First-principles data

Mg2CdZnO4(100) surface (#121), 4.7 Å film | r²SCAN+D3(BJ)-ATM | E_surf: 2.61 J/m²
CaTi2WO8 (C2/m), (100) surface, 7.0 Å film | r²SCAN | E_surf: 0.42 J/m²
Sc5Co(110) surface (#12), 12.4 Å film | r²SCAN | E_surf: 1.52 J/m²
PtCu8(001) surface (#139), 7.3 Å film | MEAM (force field) | E_surf: 1.50 J/m²
Y4Rh2Au(10-11) surface (#166), 8.2 Å film | r²SCAN+SOC (remark: doubtful: it includes the strain energy of another functional's geometry) | E_surf: 1.08 J/m²
ZrIrCu(100) surface (#63), 8.4 Å film | PBEsol | E_surf: 2.22 J/m²
HfTa3Si2(110) surface (#42), 6.6 Å film | PET-OMAD-S (machine-learned potential) | E_surf: 2.57 J/m²
K2PdS2(100) surface (#55), 13.6 Å film | HSE06 | E_surf: 0.53 J/m²